bare W(110), tetrakis(dimethylamido)hafnium adsorbed on a full inhibitor layer of HCOOH (bound by HCOOH → CHO2* + ½ H2; 7.4 per nm²), 1.48 nm² cell; transition-state theory on optB88-vdW//r2SCAN+rVV10 (remark: not checked against measurements; with estimated vibrations); Arrhenius E_des for intact molecular desorption at 250 °C: 1.36 eV; log10[k_des,mol (s⁻¹)] at 150 °C: 7.4; log10[k_des,mol (s⁻¹)] at 250 °C: 10.6; log10[k_des,mol (s⁻¹)] at 350 °C: 12.6